Calculated properties

At the r²SCAN+rVV10 level, a surface Si atom (bonded to H and 2 Si, and to Sn of the adsorbate; 1.6 Å below the adsorbate-free surface's top heavy atom) beside reacted SnCl4 (split into Cl3Sn (on Si) and Cl (on Si)) on Si(100)-(2×1):H,OH with one of each on every dimer and all OH along the same edge of the row (coverage 0.85 per nm²) (remark: the surface is metastable, as it has a lower form; other products may be lower) shows a bond length Si-H of 1.50 Å, a bond length Si-Si of 2.34 Å and a bond length Si-Sn (to the adsorbate) of 2.59 Å.